Simulation summary

## YSc(BO3)2 [No. 148]
the RPA on formation and cohesion (on r²SCAN's orbitals) results
formation energy E_f at the RPA level: -3.35 eV atom⁻¹
atomisation energy per atom within the random phase approximation (RPA): 6.77 eV atom⁻¹

## Mg5Se3 [No. 129]
r²SCAN+rVV10 results
formation energy from the elements: -1.08 eV atom⁻¹

## Cu3CdAs4 [I-42m], (114) surface
r²SCAN+rVV10 results
remark: perhaps lowered by a distortion
surface energy σ: 0.21 J/m^2

## GdIBr [R3m]
r²SCAN+rVV10 results
mean atomic volume: 33.1 A^3/atom

## Ni2TaSi [No. 31]
DFT-r2SCAN results
formation energy from the elements: -0.55 eV atom⁻¹

## LaRhSe [No. 194]
r²SCAN+rVV10 results
formation energy from the elements: -1.44 eV atom⁻¹

## Hf2S5 [P21/m]
r²SCAN+rVV10 results
mean atomic volume: 21.3 A^3/atom

## Cr5PdGa6 [Immm], double counting: fixed, bands: pbesol, kelvin: 600
PBEsol+DMFT at 600 K with a fixed double counting, paramagnetic results
charge gap of the paramagnetic DMFT solution: 0.0 eV
maximum single-axis long-lived local moment of the paramagnetic phase from DMFT: 3.55 μ_B
max. local √⟨m_z²⟩ (DMFT): 3.78 μ_B

## CrVO4-type GaPO4 [No. 63]
DFT-r2SCAN results
formation energy from the elements: -2.28 eV atom⁻¹
experiment: GaPO4 (trigonal, P3121): formation enthalpy = -1413 kJ/mol

## ordered MnNiSb0.25As0.75 [No. 215]
DFT-r2SCAN results
largest atomic magnetic moment: 3.81 μ_B
saturation magnetization: 1.02 T
absolute spin polarisation at the Fermi level: 76 %
energy of the lowest non-ferromagnetic order relative to the ferromagnetic state: 156 meV per magnetic atom

## YIn2N3 [No. 193]
DFT-r2SCAN results
mean atomic volume: 16.8 A^3/atom

## KMn4As3 [No. 123]
r²SCAN+rVV10 results
density: 4.18 g cm⁻³
cohesive energy: 3.29 eV atom⁻¹

## TeS2 [No. 5]
r²SCAN+rVV10 results
shear modulus μ: 11 GPa
Young's modulus: 27 GPa

## Mn2FeB6 [No. 194]
DFT-r2SCAN results
mean atomic volume: 7.6 A^3/atom

## FeRhAl2 [No. 59], (111)-oriented surface
DFT-r2SCAN results
surface energy σ: 1.88 J/m^2

## RbCuFe2Se4 [No. 144]
HSEsol results
formation energy from the elements: -0.60 eV atom⁻¹

## Sr2Fe5Pt12 [No. 166]
DFT-r2SCAN results
largest atomic magnetic moment: 3.30 μ_B
saturation magnetization: 0.71 T
absolute spin polarisation at the Fermi level: 58 %
energy of the lowest non-ferromagnetic order relative to the ferromagnetic state: 27 meV per magnetic atom

## GaV4O8 [C2]
DFT-r2SCAN results
calculated smallest direct band-gap energy Eg,dir: 0.61 eV

## GeMo2N4 [No. 160]
DFT-r2SCAN results
formation energy from the elements: -0.35 eV atom⁻¹

## BiNb2O7 [P1]
r²SCAN+rVV10 results
formation energy from the elements: -2.39 eV atom⁻¹

## Re3C [No. 194]
DFT-r2SCAN results
formation energy from the elements: -0.03 eV atom⁻¹

## LaMnCo8Si4 [No. 140]
DFT-r2SCAN results
formation energy from the elements: -0.38 eV atom⁻¹

## Ag2GaIO6 [No. 146]
r²SCAN+rVV10 results
density: 6.59 g cm⁻³
E_hull (compound itself excluded from the hull): 19 meV/atom
cohesive energy: 3.55 eV atom⁻¹

## YNi2 [No. 194]
DFT-r2SCAN results
density: 7.53 g cm⁻³
E_hull (compound itself excluded from the hull): 31 meV/atom
cohesive energy: 4.82 eV atom⁻¹
total density of states (TDOS) at EF: 0.68 per eV per atom

## Co5Ga4 [No. 139]
DFT-r2SCAN results
density: 9.07 g cm⁻³
E_hull (compound itself excluded from the hull): 23 meV/atom
cohesive energy: 4.03 eV atom⁻¹
total density of states (TDOS) at EF: 0.47 per eV per atom

## Co6PdPt [No. 225]
DFT-PBEsol results
bulk elastic modulus: 231 GPa

## BiRhO3 [R3c]
DFT-r2SCAN results
magnetization M: 0.00 μB per atom

## Au2RuMoO6 [No. 2]
r²SCAN+U results
formation energy from the elements: -1.01 eV atom⁻¹

## GeTeSe [No. 60]
r²SCAN+rVV10 results
mean atomic volume: 30.7 A^3/atom

## Ni9Ge [No. 83], double counting: fixed, bands: pbesol, kelvin: 600
PBEsol+DMFT at 600 K with a fixed double counting, paramagnetic results
charge gap of the paramagnetic DMFT solution: 0.0 eV
ratio of the DMFT effective mass to the band mass: 1.85
linear specific-heat coefficient γ (DMFT, per f.u.): 85.8 mJ/(mol K²)
maximum single-axis long-lived local moment of the paramagnetic phase from DMFT: 0.28 μ_B
max. local √⟨m_z²⟩ (DMFT): 1.04 μ_B

## Ag2Hg2GeO5 [No. 4]
r²SCAN+rVV10 results
mean atomic volume: 15.1 A^3/atom

## Mn2Cu [Fmmm], (010) surface
DFT-r2SCAN results
surface energy σ: 1.54 J/m^2